Computed values

| crystal | symmetry | system | functional | electron affinity [eV] |
|---|---|---|---|---|
| RaBiO$_2$I | Cmcm | (100) face, 6.2 Å slab | HSE06 | 3.42 |
| Cd6Se5Te | P31m | (10-10) surface, 19.6 Å film | vdW-DF | 4.38 |
| BaMgSi | Pnma | (010) face, 11.9 Å slab | rMS-RPBEl | 2.49 |
| Rb$_2$ZrBr$_6$ | Fm$\bar{3}$m | (111) face, 18.4 Å slab | PBEsol | 3.57 |
| Cs2IrOCl5 | Cmcm | (001) surface, 17.3 Å film | r2SCAN | 5.14 |
| CoPS | Pmn21 | (010) surface, 4.4 Å film | HISS | 5.15 |
| AuI | C2/m | 2D slab, 4 ML | LDA | 3.49 |
| SrCaNCl | R3m | (11$\bar{2}$0) face, 11.2 Å slab | SCAN+rVV10 | 1.48 |
| WMoS$_4$ | Cmm2 | 2D slab, 1-layer-thick film | HSEsol | 4.09 |
| W3Mo2S6Se4 | Cm | sheet, 2 layers | r2SCAN+rVV10 | 4.02 |
| KBr$_3$ | P$\bar{1}$ | (001) face, 7.0 Å slab | WC | 3.80 |
| CsC$_2$N$_5$ | C2/c | (001) face, 6.0 Å slab | r2SCAN+SOC | 1.86 |
| Rb$_2$NaIrBr$_6$ | P$\bar{3}$m1 | (10$\bar{1}$0) face, 19.1 Å slab | r2SCAN+SOC | 3.04 |
| Fr$_2$HgF$_2$Cl$_2$ | I4/mmm | (100) face, 12.4 Å slab | HSE06 | 2.78 |
| GeSi$_2$ | Pmna | (001) face, 5.5 Å slab, dangling bonds saturated with H | N12 | 2.94 |
| Rb$_2$TiCl$_4$Br$_2$ | I4/mmm | (101) face, 11.7 Å slab | PBEsol | 4.52 |